- amorphous In-Ga-Zn oxide (In:Ga:Zn = 4:1:1), O atom (of a hydroxyl; neighbours Zn at 1.98 Å (which has 4 O), In at 2.17 Å (6 O); H at 0.968 Å; 0.97 Å from the defect) at interstitial H (charge -1; as a hydroxyl; nearest metals Zn at 2.4 Å, In at 2.7 Å, In at 3.1 Å, Ga at 3.1 Å and Ga at 3.2 Å): r2SCAN meta-GGA (remark: such values missed their lab check; a learned potential made the glass; it may ionize in a larger cell; metals trap two of the electrons, and in HSE06 such forms are almost never as stable as charge +1; includes a lasting rearrangement of the glass; the sign means little, as η is near 1) quadrupole coupling C_Q of ¹⁷O -6.50 MHz, field-gradient asymmetry η 0.87